Relaxed structures from a DFT study of an ordered monolayer of the phosphonic acid C11H25O4P (R-PO(OH)2 → RPO3H* + ½ H2, R = 11-hydroxyundecyl) on bare TiN(100)

They can include metastable forms, forms that only their symmetry keeps from distorting, and reference structures, such as a clean host or a free molecule. Many lattices were held, and may come from another functional. Learned potentials proposed many of the starting structures, and made any amorphous part.

A slab (22 C, 48 H, 28 N, 8 O, 2 P and 28 Ti atoms), relaxed in rev-vdW-DF2 with the first 28 atoms held:
136
Lattice="-5.7992 7.4561 0 -5.7992 -3.3138 0 0 0 42" pbc="T T F"
Ti -6.214 -1.243 1
N -4.142 -0.829 1
Ti -2.071 -0.414 1
N 0 0 1
N -6.628 0.828 1
Ti -4.557 1.243 1
N -2.485 1.657 1
N -9.113 2.485 1
Ti -7.042 2.9 1
N -4.971 3.314 1
Ti -2.9 3.728 1
Ti -9.527 4.556 1
N -7.456 4.971 1
Ti -5.385 5.385 1
N -6.214 -1.243 3.112
Ti -4.142 -0.829 3.112
N -2.071 -0.414 3.112
Ti 0 0 3.112
Ti -6.628 0.828 3.112
N -4.557 1.243 3.112
Ti -2.485 1.657 3.112
Ti -9.113 2.485 3.112
N -7.042 2.9 3.112
Ti -4.971 3.314 3.112
N -2.9 3.728 3.112
N -9.527 4.557 3.112
Ti -7.456 4.971 3.112
N -5.385 5.385 3.112
Ti -6.219 -1.242 5.234
Ti -2.093 -0.413 5.237
N -0.002 -0.002 5.239
N -6.629 0.831 5.244
Ti -4.537 1.244 5.242
N -9.11 2.486 5.248
Ti -7.027 2.912 5.236
Ti -2.921 3.714 5.233
Ti -9.506 4.57 5.2
N -7.449 4.976 5.248
Ti -5.39 5.37 5.226
N -4.15 -0.829 5.273
N -2.483 1.656 5.267
N -4.97 3.309 5.263
Ti -0.021 0.004 7.228
Ti -6.627 0.828 7.226
N -9.524 4.547 7.23
N -8.688 0.439 7.334
Ti -9.127 2.519 7.273
N -5.378 5.401 7.347
N -6.22 -1.244 7.356
Ti -4.147 -0.868 7.389
N -2.069 -0.406 7.355
N -4.57 1.218 7.354
Ti -2.489 1.645 7.388
N -7.042 2.886 7.361
Ti -4.97 3.325 7.38
Ti -7.409 4.977 7.354
O -7.552 4.983 9.421
O -4.175 -1.547 9.505
O -2.606 1.826 9.499
O -4.81 3.25 9.483
O -9.521 3.351 9.654
P -8.962 4.874 9.985
H -9.107 2.614 10.176
P -3.549 2.798 10.192
H -7.529 0.703 10.513
O -8.495 0.864 10.532
H -5.128 0.453 11.134
H -6.1 1.884 11.599
C -3.978 2.168 11.831
C -8.855 4.947 11.786
C -5.221 1.271 11.877
H -4.789 5.925 11.876
H -5.213 -2.391 12.007
H -2.719 -1.474 11.982
H -8.032 4.282 12.103
H -3.093 1.616 12.192
H -4.115 3.036 12.499
C -10.15 4.638 12.55
H -6.741 -0.912 12.699
C -10.395 3.151 12.821
H -7.566 0.528 13.315
C -5.405 0.687 13.28
H -9.481 2.705 13.264
H -6.126 4.171 13.275
H -6.696 6.637 13.292
H -4.311 -2.298 13.525
C -6.685 -0.124 13.475
H -4.532 0.047 13.513
C -5.774 6.251 13.769
H -5.381 1.508 14.022
C -5.989 4.796 14.18
H -2.246 0.899 14.3
H -8.096 4.999 14.602
H -7.585 2.538 14.699
H -5.074 4.416 14.679
H -5.627 6.862 14.682
C -6.764 -0.768 14.862
H -3.117 2.298 14.934
H -5.862 -1.39 15.022
C -2.207 1.684 15.079
C -7.187 4.626 15.111
H -6.723 0.024 15.634
C -7.427 3.193 15.579
H -3.504 -0.638 15.842
H -9.525 3.474 15.995
H -7.052 5.276 15.999
H -6.524 2.812 16.093
H -8.994 0.986 16.159
H -4.405 0.729 16.501
C -2.259 1.016 16.454
C -8.626 3.089 16.517
C -3.487 0.127 16.642
H -1.344 0.41 16.602
C -8.911 1.675 17.021
H -2.242 1.797 17.241
H -5.248 5.279 17.23
H -4.803 -2.195 17.307
H -8.456 3.752 17.386
H -4.775 2.81 17.535
H -8.053 1.325 17.626
C -4.399 4.927 17.844
H -5.69 -0.847 18.045
C -3.544 -0.574 17.999
C -4.778 -1.468 18.139
H -2.628 -1.183 18.135
C -4.727 3.537 18.365
H -10.131 2.311 18.698
H -3.541 0.184 18.808
O -6.016 3.475 19.001
H -3.935 3.19 19.061
H -0.95 0.64 19.352
C -4.825 -2.235 19.453
O -0.124 0.15 19.521
H -6.08 4.234 19.611
H -9.718 4.602 19.566
H -4.857 -1.534 20.31

A slab (22 C, 48 H, 28 N, 8 O, 2 P and 28 Ti atoms), relaxed in rev-vdW-DF2 with the first 28 atoms held:
136
Lattice="-5.7992 7.4561 0 -5.7992 -3.3138 0 0 0 42" pbc="T T F"
Ti -6.214 -1.243 1
N -4.142 -0.829 1
Ti -2.071 -0.414 1
N 0 0 1
N -6.628 0.828 1
Ti -4.557 1.243 1
N -2.485 1.657 1
N -9.113 2.485 1
Ti -7.042 2.9 1
N -4.971 3.314 1
Ti -2.9 3.728 1
Ti -9.527 4.556 1
N -7.456 4.971 1
Ti -5.385 5.385 1
N -6.214 -1.243 3.112
Ti -4.142 -0.829 3.112
N -2.071 -0.414 3.112
Ti 0 0 3.112
Ti -6.628 0.828 3.112
N -4.557 1.243 3.112
Ti -2.485 1.657 3.112
Ti -9.113 2.485 3.112
N -7.042 2.9 3.112
Ti -4.971 3.314 3.112
N -2.9 3.728 3.112
N -9.527 4.557 3.112
Ti -7.456 4.971 3.112
N -5.385 5.385 3.112
Ti -6.198 -1.234 5.238
Ti -2.067 -0.406 5.23
Ti -4.575 1.24 5.239
N -9.108 2.487 5.241
Ti -7.017 2.885 5.223
Ti -2.901 3.722 5.235
Ti -9.552 4.565 5.218
N -7.461 4.967 5.24
Ti -5.385 5.384 5.216
N -4.138 -0.824 5.253
N -0.006 0.001 5.261
N -6.632 0.824 5.266
N -2.486 1.658 5.253
N -4.965 3.315 5.26
Ti -2.489 1.659 7.249
Ti -9.116 2.483 7.227
Ti -7.45 4.971 7.226
N -6.228 -1.235 7.334
Ti -4.136 -0.857 7.348
N -4.54 1.24 7.332
N -7.065 2.912 7.324
N -9.507 4.534 7.313
N -5.387 5.388 7.347
N -2.072 -0.417 7.355
N -8.696 0.417 7.369
Ti -6.622 0.844 7.387
Ti -4.972 3.339 7.39
Ti -5.809 7.44 7.39
O -5.707 -3.185 9.431
O -4.165 -1.103 9.44
O -5.158 3.284 9.442
O -6.421 1.015 9.503
H -3.996 0.307 10.078
P -5.417 1.983 10.198
P -5.067 -2.071 10.254
H -6.442 -0.395 10.41
O -4.028 1.257 10.454
O -6.173 -1.189 10.985
H -9.525 3.671 11.092
H -8.168 5.92 11.135
C -9.862 4.622 11.544
H -6.867 3.108 11.697
C -6.107 2.32 11.834
H -4.006 4.277 11.945
C -8.66 5.457 12.01
H -6.645 1.395 12.11
H -10.527 4.351 12.383
H -7.912 4.772 12.448
H -1.737 0.586 12.51
H -4 -0.283 12.712
H -4.276 1.96 12.919
C -5.108 2.683 12.94
C -4.544 4.104 12.898
H -5.378 4.833 12.918
C -3.175 -0.932 13.058
C -1.935 -0.088 13.363
H -8.496 2.857 13.379
H -6.855 6.694 13.434
H -5.616 2.544 13.912
H -3.534 -1.429 13.978
H -8.506 0.407 13.972
H -6.428 -1.038 14.072
C -3.613 4.347 14.089
C -8.993 2.487 14.293
H -9.896 3.116 14.427
H -2.903 1.383 14.636
C -2.018 0.72 14.657
H -7.103 4.483 14.778
H -5.673 -2.423 14.865
C -6.56 -1.759 14.904
H -4.11 3.988 15.013
H -7.174 2.02 15.359
H -2.175 0.031 15.508
C -8.061 2.672 15.489
H -5.205 0.554 15.627
C -7.595 4.113 15.7
H -8.474 4.767 15.859
C -6.563 -1.012 16.238
H -5.742 6.101 16.187
H -7.455 -0.359 16.296
H -4.411 -0.824 16.392
H -8.562 2.313 16.408
C -5.305 -0.174 16.457
H -5.753 3.604 16.695
C -6.634 4.25 16.88
H -6.664 -1.745 17.062
H -4.012 2.183 17.089
C -6.152 5.68 17.127
H -7.016 6.316 17.402
H -10.041 4.306 17.518
C -5.289 0.578 17.789
H -7.124 3.868 17.795
H -3.142 0.861 17.885
H -6.206 1.193 17.873
C -4.06 1.478 17.939
H -4.234 5.095 17.946
C -5.083 5.747 18.218
C -10.354 3.837 18.469
H -5.319 -0.15 18.623
H -5.352 -2.981 18.905
H -7.949 -0.52 19.134
C -4.057 2.278 19.234
H -5.497 5.342 19.163
H -4.988 2.862 19.322
O -2.997 3.252 19.293
O -9.199 3.854 19.328
H -9.205 3.035 19.858
H -4.007 1.599 20.107
